Calculated properties

According to r²SCAN+D3(BJ)-ATM, CuLiSc2Se4 in I-42m (remark: without LO-TO splitting) has a maximum zone-center phonon frequency (no LO-TO splitting) of 331 1/cm.
According to r2SCAN meta-GGA, AlIn2P3 in P6_322 (remark: doubtful: the cell and its end members may not have kept one structure) has a mixing enthalpy with respect to P63/mmc AlP and P63/mmc InP of 80.99 meV/atom.
According to PET-OMAD-S (machine-learned potential), Al2CY6 in Fm-3m (remark: without LO-TO splitting) has a maximum zone-center phonon frequency (no LO-TO splitting) of 463 1/cm.
According to r2SCAN meta-GGA, ordered Cs1.5Rb0.5AuSb in Pm has a harmonic mean of the directional hole effective masses of 1.274 mₑ.